BN (boron nitride) in F4̄3m by PBE+D3 -> conduction-band effective mass 0.39 mₑ